bcc Mo(110) / 3 atomic planes of Ta-terminated rock-salt TaN(111) / fcc Cu(111) junction, listed from the bottom up, matched at 10:9:12 surface cells, strained by up to 3.8%, each crystal's close-packed rows turned from the last one's by 0° then 29° by r²SCAN (remark: an idealized interface) -> interlayer separation, lower molybdenum to TaN 2.34 Å, nearest-neighbor Mo-N distance (shortest) across the lower TaN/Mo interface 3.75 Å, nearest-neighbor Mo-Ta distance (shortest) across the lower TaN/Mo interface 2.73 Å
bcc Mo(110) / 7 atomic planes of Ta-terminated WC-type TaN(0001) / bcc Mo(110) junction, listed from the bottom up, matched at 15:14:15 surface cells, strained by up to 0.9%, close-packed rows parallel by r²SCAN (remark: an idealized interface) -> interlayer separation, lower molybdenum to TaN 2.37 Å, nearest-neighbor Mo-N distance (shortest) across the lower TaN/Mo interface 3.86 Å, nearest-neighbor Mo-Ta distance (shortest) across the lower TaN/Mo interface 2.72 Å
bcc Mo(110) / 4 atomic planes of Mo2N (fcc metal with ordered N in half of its octahedral holes)(001) / bcc Mo(110) junction, listed from the bottom up, matched at 8:3:8 surface cells, strained by up to 3.2%, each crystal's close-packed rows turned from the last one's by 8° then 8° by r²SCAN (remark: an idealized interface; a layer is distorted or partly rebuilt; a lower structure may exist) -> interlayer separation, lower molybdenum to Mo2N 2.28 Å, nearest-neighbor Mo-N distance (shortest) across the lower Mo2N/Mo interface 2.07 Å, shortest Mo-Mo distance (between the lower Mo and the Mo2N) 2.46 Å
TaN(111)/Rh(111) contact (Ta-terminated rock-salt TaN, fcc Rh), listed from the bottom up, matched at 3:4 surface cells, strained by up to 0.1%, each crystal's close-packed rows turned from the last one's by 30° by r²SCAN (remark: an idealized interface) -> interlayer spacing (between the lower TaN and the upper Rh) 2.16 Å, shortest N-Rh nearest-neighbor distance across the Rh-on-TaN interface 3.53 Å, shortest Ta-Rh nearest-neighbor distance across the Rh-on-TaN interface 2.41 Å
bcc Mo(110) / Mo-terminated A15 Mo3Si(001) junction, listed from the bottom up, matched at 20:6 surface cells, strained by up to 2%, each crystal's close-packed rows turned from the last one's by 10° by r²SCAN (remark: an idealized interface) -> interlayer spacing between the lower Mo and the upper Mo3Si 0.31 Å, shortest Mo–Si bond across the interface of lower Mo and upper Mo3Si 2.56 Å, shortest Mo-Mo distance (between the lower Mo and the upper Mo3Si) 2.54 Å
IrAl(110)/TiN(111)/IrAl(110) sandwich with CsCl-type IrAl and 7 atomic planes of N-terminated rock-salt TiN, listed from the bottom up, matched at 6:10:6 surface cells, strained by up to 1.3%, each crystal's close-packed rows turned from the last one's by 19° then 19° by r²SCAN (remark: an idealized interface) -> interface distance d_int between TiN and the top IrAl 1.77 Å, shortest N–Al interatomic distance at the upper IrAl/TiN interface 1.87 Å, shortest N–Ir interatomic distance at the upper IrAl/TiN interface 2.06 Å, shortest Ti–Al interatomic distance at the upper IrAl/TiN interface 2.81 Å, shortest Ti–Ir interatomic distance at the upper IrAl/TiN interface 2.98 Å
the CsCl-type RuSi(110) / 7 atomic planes of N-terminated rock-salt TiN(111) / CsCl-type RuSi(110) junction, listed from the bottom up, matched at 7:11:7 surface cells, strained by up to 2.6%, each crystal's close-packed rows turned from the last one's by 17° then 17° by r²SCAN (remark: an idealized interface) -> interface distance d_int between TiN and the top RuSi 1.70 Å, shortest N–Si interatomic distance at the upper RuSi/TiN interface 1.73 Å, shortest N–Ru interatomic distance at the upper RuSi/TiN interface 2.03 Å, shortest Ti–Si interatomic distance at the upper RuSi/TiN interface 2.99 Å, shortest Ti–Ru interatomic distance at the upper RuSi/TiN interface 2.73 Å
bcc Mo(110) / Pmmn Cu3Al(100) junction, listed from the bottom up, matched at 10:3 surface cells, strained by up to 1.1%, each crystal's close-packed rows turned from the last one's by 5° by r²SCAN (remark: an idealized interface) -> interlayer spacing between the lower Mo and the upper Cu3Al 2.29 Å, shortest Mo–Al bond across the interface of lower Mo and upper Cu3Al 2.70 Å, shortest Mo–Cu bond across the interface of lower Mo and upper Cu3Al 2.66 Å
the bcc Ta(110) / L12 Al3Sc(111) junction, listed from the bottom up, matched at 23:6 surface cells, strained by up to 1.9%, each crystal's close-packed rows turned from the last one's by 9° by r²SCAN (remark: an idealized interface) -> interlayer spacing between the lower Ta and the upper Al3Sc 2.42 Å, shortest Ta–Al bond across the interface of lower Ta and upper Al3Sc 2.64 Å, shortest Ta–Sc bond across the interface of lower Ta and upper Al3Sc 2.75 Å
bcc Mo(110) / AlAu2-terminated P21/m AuAl(101) junction, listed from the bottom up, matched at 13:3 surface cells, strained by up to 1.7%, each crystal's close-packed rows turned from the last one's by 6° by r²SCAN (remark: an idealized interface; a lower structure may exist) -> interlayer spacing between the lower Mo and the upper AuAl 2.36 Å, shortest Mo–Al bond across the interface of lower Mo and upper AuAl 2.71 Å, shortest Mo–Au bond across the interface of lower Mo and upper AuAl 2.69 Å
bcc W(110)/N-terminated NaCl-type TiN(111) (11 atomic layers)/bcc W(110) stack, listed from the bottom up, matched at 10:9:10 surface cells, strained by up to 1.3%, close-packed rows parallel by r²SCAN (remark: an idealized interface) -> interlayer gap between the TiN and the upper W 1.25 Å, minimum N-W distance at the interface between the TiN and the upper W 2.08 Å, minimum Ti-W distance at the interface between the TiN and the upper W 2.95 Å
Cu(111)/Pt2Al3(11-20) heterointerface (fcc Cu, P-3m1 Pt2Al3), listed from the bottom up, matched at 20:3 surface cells, strained by up to 1.1%, each crystal's close-packed rows turned from the last one's by 14° by r²SCAN (remark: an idealized interface) -> interlayer spacing between the lower Cu and the upper Pt2Al3 2.23 Å, shortest Cu–Al bond across the interface of lower Cu and upper Pt2Al3 2.43 Å, shortest Cu–Pt bond across the interface of lower Cu and upper Pt2Al3 2.51 Å
N-terminated rock-salt TiN(111) / MnP-type NiSi(010) junction, listed from the bottom up, matched at 15:4 surface cells, strained by up to 3%, each crystal's close-packed rows turned from the last one's by 6° by r²SCAN (remark: an idealized interface) -> interlayer spacing (between the lower TiN and the upper NiSi) 1.66 Å, closest contact between nitrogen in the TiN below and silicon in the NiSi above 1.73 Å, closest contact between nitrogen in the TiN below and nickel in the NiSi above 1.80 Å, closest contact between titanium in the TiN below and silicon in the NiSi above 2.77 Å, closest contact between titanium in the TiN below and nickel in the NiSi above 2.69 Å
Al-terminated θ-CuAl2(110) / 7 atomic planes of Ti-terminated rock-salt TiN(111) / Al-terminated θ-CuAl2(110) junction, listed from the bottom up, matched at 7:19:7 surface cells, strained by up to 1.8%, each crystal's close-packed rows turned from the last one's by 10° then 10° by r²SCAN (remark: an idealized interface) -> interface distance d_int between TiN and the top CuAl2 2.11 Å, shortest N–Al interatomic distance at the upper CuAl2/TiN interface 3.30 Å, shortest N–Cu interatomic distance at the upper CuAl2/TiN interface 3.33 Å, shortest Ti–Al interatomic distance at the upper CuAl2/TiN interface 2.56 Å, shortest Ti–Cu interatomic distance at the upper CuAl2/TiN interface 2.49 Å
(111) interface with fcc Ir below and fcc Al above, listed from the bottom up, strained by up to 1.9%, close-packed rows parallel by r²SCAN (remark: an idealized interface) -> interlayer distance between the lower Ir and the upper Al 1.99 Å, shortest Ir–Al bond length at the Ir(bottom)/Al(top) interface 2.55 Å
Si-terminated fluorite CoSi2(111) / 4 atomic planes of bcc W(110) / Si-terminated fluorite CoSi2(111) junction, listed from the bottom up, matched at 8:15:8 surface cells, strained by up to 3.4%, each crystal's close-packed rows turned from the last one's by 5° then 5°, the two leads aligned by r²SCAN (remark: an idealized interface) -> interlayer spacing (between the lower CoSi2 and the W) 2.08 Å, closest Si–W contact between the tungsten layer and the CoSi2 below it 2.37 Å, closest Co–W contact between the tungsten layer and the CoSi2 below it 2.74 Å
the fcc Al(111) / 4 atomic planes of hcp Ru(0001) / fcc Al(111) junction, listed from the bottom up, strained by up to 3%, close-packed rows parallel, the two leads aligned by r²SCAN (remark: an idealized interface) -> d_interlayer (bottom Al/Ru) 2.02 Å, Al–Ru distance of closest approach between the Ru interlayer and the Al beneath it 2.58 Å
the bcc Mo(110) / 4 atomic planes of bcc Ta(110) / bcc W(110) junction, listed from the bottom up, strained by up to 2.7%, close-packed rows parallel by r²SCAN (remark: an idealized interface) -> vertical distance between the facing atomic planes of Ta and the W above it 2.28 Å, minimum interatomic distance d(Ta–W) from the Ta to the upper W 2.79 Å
junction with 4 atomic layers of NaCl-type TiC(001) sandwiched between bcc Mo(110) electrodes, listed from the bottom up, matched at 7:5:7 surface cells, strained by up to 2%, each crystal's close-packed rows turned from the last one's by 9° then 9° by r²SCAN (remark: an idealized interface) -> interlayer gap between the TiC and the upper Mo 2.14 Å, minimum C-Mo distance at the interface between the TiC and the upper Mo 2.09 Å, minimum Ti-Mo distance at the interface between the TiC and the upper Mo 2.59 Å
the C49 ZrSi2(001) / 4 atomic planes of hcp Ru(0001) / C49 ZrSi2(001) junction, listed from the bottom up, matched at 4:17:4 surface cells, strained by up to 2.5%, each crystal's close-packed rows turned from the last one's by 10° then 10° by r²SCAN (remark: an idealized interface) -> interlayer spacing (between the Ru and the upper ZrSi2) 2.06 Å, shortest Ru–Si distance across the interface between Ru and the upper ZrSi2 2.31 Å, shortest Ru–Zr distance across the interface between Ru and the upper ZrSi2 2.51 Å
the N-terminated rock-salt TiN(111) / C11b MoSi2(110) junction, listed from the bottom up, matched at 7:3 surface cells, strained by up to 0.6%, each crystal's close-packed rows turned from the last one's by 19° by r²SCAN (remark: an idealized interface) -> interlayer spacing (between the lower TiN and the upper MoSi2) 1.66 Å, closest contact between nitrogen in the TiN below and silicon in the MoSi2 above 1.82 Å, closest contact between nitrogen in the TiN below and molybdenum in the MoSi2 above 2.11 Å, closest contact between titanium in the TiN below and silicon in the MoSi2 above 2.98 Å, closest contact between titanium in the TiN below and molybdenum in the MoSi2 above 2.80 Å
fcc Cu(111)/FeB-type TiSi(010) interface, listed from the bottom up, matched at 12:2 surface cells, strained by up to 0.7%, close-packed rows parallel by r²SCAN (remark: an idealized interface) -> interlayer spacing between the lower Cu and the upper TiSi 2.03 Å, shortest Cu–Si bond across the interface of lower Cu and upper TiSi 2.26 Å, shortest Cu–Ti bond across the interface of lower Cu and upper TiSi 2.52 Å
FCC Rh (111)/BCC Mo (110) (7 atomic layers)/FCC Rh (111) stack, listed from the bottom up, matched at 6:5:6 surface cells, strained by up to 3%, each crystal's close-packed rows turned from the last one's by 19° then 19°, the two leads twinned by r²SCAN (remark: an idealized interface) -> vertical distance between the facing atomic planes of Mo and the Rh above it 2.24 Å, minimum interatomic distance d(Mo–Rh) from the Mo to the upper Rh 2.42 Å
bcc W(110) / 4 atomic planes of hcp Ti(0001) / hcp Ru(0001) junction, listed from the bottom up, matched at 10:9:12 surface cells, strained by up to 3.8%, each crystal's close-packed rows turned from the last one's by 0° then 29° by r²SCAN (remark: an idealized interface) -> vertical distance between the facing atomic planes of Ti and the Ru above it 2.14 Å, minimum interatomic distance d(Ti–Ru) from the Ti to the upper Ru 2.36 Å